Computed values

Q: What does DFT-HSE06 give for the cubic NaCaP(110) surface (F-43m) (14.2 Å thick film)?
A: The ionisation energy is 4.21 eV.

Q: What does r²SCAN+rVV10 give for Al$_{Ca}^{0}$ in tetragonal Ca$_2$Ag$_3$Ga$_4$Al (P-4m2) (pure-element reservoirs, 30-atom supercell) (remark: doubtful: it includes the strain energy of another functional's geometry)?
A: The ΔE$_f$ is 2.84 eV.

Task: estimate the PET-OMAD-S (machine-learned potential) result for rhombohedral Sr$_2$CaPt$_7$Al$_2$ (R-3m).
Answer: B$_0$ 127 GPa

Task: estimate the r²SCAN+rVV10 result for v$_{Se}^{0}$ (site 7 of 7) in monoclinic Ta$_2$W$_2$SSe$_7$ (Pm) (24-atom supercell).
Answer: mean outward relaxation of the nearest neighbours around the defect 0.177 Å and maximum atomic displacement in the host lattice 0.428 Å

Task: estimate the DFT-HSE06 result for CaHgO2 (C2/m).
Answer: calculated E$_g$ 3.90 eV

Q: What does DFT-HSE06 give for hexagonal FeCo$_3$Ni$_3$ (P6$_3$/m) (remark: doubtful: it includes the strain energy of another functional's geometry)?
A: The formation enthalpy is -0.12 eV per atom.

Task: estimate the r²SCAN+D3(BJ) result for a sheet of triclinic Sb$_2$S$_3$ (P-1) (2 layers thick).
Answer: energy of cleavage 0.32 J m-2

Task: estimate the r²SCAN+D3(BJ) result for orthorhombic NaCuF$_3$ (Pnma).
Answer: magnetic moment per atom 0.20 μB/atom

Q: What does DFT-r2SCAN give for monoclinic Li$_3$Ti$_4$O$_8$ (C2/m)?
A: The N(E) within ~0.4 eV of E$_F$ is 0.244 states/eV per atom.

Q: What does DFT-r2SCAN give for a neutral Sn interstitial in MgLaSn (P31m) (27-atom cell, from the pure elements)?
A: The ΔE$_f$ is 1.10 eV.

Task: estimate the HSEsol result for monoclinic Ru$_2$Pt$_5$AgAl$_7$ (Cm) (remark: doubtful: the cells may differ in a second way, such as a distortion that only some of them made, so their differences needn't come from the stated change).
Answer: N(E) within ~0.4 eV of E$_F$ 0.418 states/eV per atom

Task: estimate the DFT-r2SCAN result for the tetragonal V$_3$Si$_2$(100) surface (P4/mbm) (12.6 Å thick film).
Answer: N(E) within ~0.2 eV of E$_F$ 0.715 states/eV per atom

Q: What does DFT-r2SCAN give for monoclinic In$_4$Ga$_3$P$_7$ (Cm)?
A: The a-axis length is 6.993 Å, the lattice parameter b is 4.037 Å and the unit-cell edge length c is 23.30 Å.

Task: estimate the WC result for the monoclinic K$_2$HgCl$_4$(010) surface (C2/m) (4.2 Å thick film) (remark: doubtful: it includes the strain energy of another functional's geometry).
Answer: specific surface energy 0.15 J m-2

Q: What does DFT-PBEsol give for the (100) surface of BaAgSeF (P4/nmm) (6.5 Å film)?
A: The ionisation energy is 3.52 eV.

Q: What does MACE-MPA-0 (machine-learned potential) give for orthorhombic Sc$_3$Ga$_2$N$_5$ (Immm)?
A: The formation enthalpy is -1.13 eV per atom.